Simulation summary

* Cu5Sb (C2/m), (010) surface, 7.5 Å film: r2SCAN+SOC calculated band-gap energy 0.00 eV
* Hg2Zn3S4Te (Cm): OFR2 calculated band-gap energy 0.00 eV